Calculated properties

Crystal & Space group & Functional & Remark & Energy of mixing ΔE_mix (reference states: CdTe and CdSe, both in space group P3121) [meV atom⁻¹] \\
\hline
Cd3TeSe2 & C2, #5 & bond-order (force field) & doubtful: it relaxed to a cell whose proportions differ from the given one's by over 8% & 19.73 \\